Computed values

Crystal & System & Theory & Remark & Initial-state In 1s core-level binding energy shift relative to the In average in the defect-free film [eV] & Initial-state indium 1s core-electron binding energy minus that of the same atom without the defect [eV] \\
\hline
InGaZnO$_{4}$ in the amorphous phase & In atom (neighbours O at 2.12, 2.19, 2.19, 2.21 and 2.28 Å; H at 1.79 Å; nearest metal Ga at 2.96 Å; 1.79 Å from the defect) at interstitial H (charge -1; as H on metal; nearest metals In at 1.8 Å, In at 1.8 Å, Ga at 2.7 Å, Ga at 3.1 Å and In at 3.2 Å) & r2SCAN & not checked against measurements; a learned potential made the glass; usually not the lowest form at this charge; without the cell's charged background, about 0.2 eV higher per unit of positive charge; with the core hole its sign may differ & -0.14 & 0.04 \\